crystal & symmetry & case & theory & remark & result \\
\hline
BaSr2ZrAl2O9 & P-3m1, No. 164 & (0001)-plane biaxial strain: -1% & HSE12+SOC & - & calculated band-gap energy 0.00 eV \\
YNiGe2 & R-3m, No. 166 & - & DFT-HSE06 & - & enthalpy of formation -0.73 eV per atom \\
BaCe2Se3 & P-3m1, No. 164 & - & WC & - & DOS within ~0.2 eV of EF 2.854 states/eV per atom; spin polarization ratio near the Fermi energy 74.99 %; maximum site-projected spin moment 0.839 μB \\
WGe2 (tungsten digermanide) & I4/mmm, No. 139 & +1.5% uniaxial strain parallel to [100] & PET-OMAD-S (machine-learned potential) & - & lowest q = 0 optical phonon frequency ν_opt (minus sign if imaginary) 161.7 cm⁻¹ \\
LiRbKSb & F-43m & - & DFT-PBEsol & - & density 2.942 g/cm3; mean NN distance 3.594 angstrom; lattice constant a 8.300 angstrom; average distance from the Li site to its 8 nearest neighbors 3.594 angstrom \\
Cs2SeI4 & I4/mmm, No. 139 & - & DFT (LDA) & - & enthalpy of formation -1.20 eV per atom \\
Sc2InYN4 & R3m, No. 160 & - & DFT-PBEsol & - & electron effective mass m* 0.40 m₀ \\
CsIF6 (cesium hexafluoroiodate(V)) & R-3, No. 148 & (10-10)-plane biaxial strain: +1% & DFT-PBEsol & - & calculated band-gap energy 4.09 eV \\
Cu2Te2S & C2/m, No. 12 & using the Ag2Te2S cell parameters & DFT (LDA) & doubtful: a control may not isolate what it is meant to, or may not be quite as described & DOS within ~0.2 eV of EF 0.506 states/eV per atom \\
La2Ni3Ge & R-3m, No. 166 & - & PET-OMat-S (machine-learned potential) & - & bulk modulus 88 GPa \\
LaMg & Cmcm, No. 63 & using the LaIn cell parameters & LAK & - & DOS within ~0.2 eV of EF 1.821 states/eV per atom; average Fermi velocity 2.294 10⁵ m/s \\
SnGe3 & R3m & - & DFT-PBEsol & - & enthalpy of formation 0.04 eV per atom \\
K3MoO3F3 & R3, No. 146 & - & DFT-r2SCAN & - & volume per atom 17.0 A^3/atom \\
stibnite (antimony sulfide) & - & - & rVV10 & without LO-TO splitting & highest-frequency Γ mode without LO–TO splitting 313 cm⁻¹ \\
Cs3Ag2AuCl6 & C2/m & - & DFT-r2SCAN & - & orientationally averaged electronic relative permittivity εr,∞ 2.123; direction-averaged n(0) 1.457 \\
Ca2Sb & P4/nmm, No. 129 & - & DFT-PBEsol & - & enthalpy of formation -0.82 eV per atom \\
Al2CO (aluminum monoxycarbide) & R-3m, No. 166 & - & DFT-HSE06 & - & calculated Eg^dir 1.763 eV \\
NaAuBaTeSe & P2, No. 3 & - & DFT-r2SCAN & without LO-TO splitting & highest-frequency Γ mode without LO–TO splitting 223 cm⁻¹ \\
GeSiC2 & P-6m2, No. 187 & P = 3 GPa & DD-RSH-CAM & - & calculated Eg^dir 2.263 eV \\
WNbC2 & Pmm2, No. 25 & - & r²SCAN+rVV10 & - & DOS within ~0.2 eV of EF 0.602 states/eV per atom; average Fermi velocity 3.736 10⁵ m/s \\
Ga3Al2P2Sb3 & R3m & - & r²SCAN+D3(BJ) & - & calculated Eg^dir 0.539 eV \\
Sc2AlIn & Fm-3m & - & MS0 & - & DOS within ~0.2 eV of EF 0.483 states/eV per atom; average Fermi velocity 3.164 10⁵ m/s \\
Zn4GaAl & Pmmm, No. 47 & - & DFT-r2SCAN & - & lattice constant a 2.912 angstrom; lattice parameter b 3.906 angstrom; c 8.021 angstrom; density 6.520 g/cm3; mean NN distance 2.666 angstrom \\
Sc2Rh6B & Fm-3m & on the lattice of Ti2Rh6B & HISS & - & DOS within ~0.2 eV of EF 0.406 states/eV per atom \\